{"compound": "YPdF6", "space_group": "P-1", "method": "r²SCAN", "effective mass of holes at 23° to the a-axis [m₀]": 9.9, "hole mass 3° off the c-axis [m₀]": 33}
{"compound": "CaScAl intermetallic", "space_group": "No. 194", "method": "r²SCAN", "real part of the relative permittivity at 633 nm": -3.4, "dielectric loss factor ε″ at 633 nm wavelength": 16}
{"compound": "silver chromium chloride Ag3CrCl8", "space_group": "No. 21", "method": "HSE06", "calculated band gap Eg [eV]": 0.00}
{"compound": "C9H11NOS", "space_group": "P-1", "method": "HSE06", "calculated band gap Eg [eV]": 4.29}
{"compound": "Ca2CrVO7", "space_group": "Cm", "method": "r²SCAN+U shifted to the HSE06 gap", "refractive index at 589 nm in a direction 35° from the a axis": 1.94, "refractive index along the b axis at 589 nm": 1.99, "refractive index at 589 nm at 47° to the c axis": 2.03}
{"compound": "YZnGe2", "space_group": "I4/mmm", "method": "r²SCAN", "average atomic basin volume of yttrium from Bader analysis [Å^3]": 15.5, "average atomic basin volume of zinc from Bader analysis [Å^3]": 15.1, "average atomic basin volume of germanium from Bader analysis [Å^3]": 23.6}
{"compound": "CeB2O4F", "space_group": "Pbca", "method": "r²SCAN+U", "n(O 2p) per atom summed over filled states": 4.9, "centroid of the occupied O 2p PDOS (E_VBM = 0) [eV]": -5.55, "n(F 2p) per atom summed over filled states": 5.5, "centroid of the occupied F 2p PDOS (E_VBM = 0) [eV]": -5.30}
{"compound": "lithium magnesium vanadium oxide LiMgVO4", "space_group": "No. 63", "method": "r²SCAN", "bulk modulus [GPa]": 104}
{"compound": "InAl4Se7", "space_group": "Pmn21", "method": "r²SCAN+rVV10", "hull distance [meV atom⁻¹]": 82, "cohesive energy [eV per atom]": 3.90, "density [g cm⁻³]": 3.96}
{"compound": "rubidium neptunium zirconium sulfide Rb3Np3ZrS8", "space_group": "No. 166", "method": "r²SCAN+rVV10", "magnetic moment on the neptunium atom [Bohr magnetons]": 3.61, "magnetic moment on the zirconium atom [Bohr magnetons]": 0.09}
{"compound": "thulium ruthenium boride TmRu3B2", "space_group": "No. 191", "method": "r²SCAN", "real part of the relative permittivity at 633 nm": -3.9, "dielectric loss factor ε″ at 633 nm wavelength": 17}
{"compound": "scandium indium tin nitride Sc4InSnN", "space_group": "No. 63", "method": "r²SCAN", "shortest Sc–N bond length [Å]": 2.19, "shortest Sc–Sn bond length [Å]": 3.03, "shortest Sc–In bond length [Å]": 3.04}
{"compound": "titanium niobium germanide Ti2NbGe2", "space_group": "No. 127", "method": "r²SCAN", "plasma frequency [eV]": 3.36, "vF,rms [×10⁵ m/s]": 3.84, "bulk resistivity × electron mean free path [×10⁻¹⁶ Ω m²]": 17.8, "minimum plasma energy ħω_p [eV]": 3.14, "maximum Drude plasma frequency [eV]": 3.76, "ρ × λ (best axis) [×10⁻¹⁶ Ω m²]": 13.6}
{"compound": "chromium palladium antimonide CrPd5Sb", "space_group": "No. 123", "method": "r²SCAN", "absolute local spin moment on Cr including SOC [Bohr magnetons]": 3.53}
{"compound": "potassium uranium tantalum oxide K2UTaO6", "space_group": "No. 225", "method": "r²SCAN+U", "magnetic moment per atom [Bohr magnetons per atom]": 0.00}
{"compound": "lithium iridium oxide Li8IrO6", "space_group": "No. 148", "method": "r²SCAN", "average atomic basin volume of lithium from Bader analysis [Å^3]": 2.8, "average atomic basin volume of iridium from Bader analysis [Å^3]": 12.7, "average atomic basin volume of oxygen from Bader analysis [Å^3]": 15.0}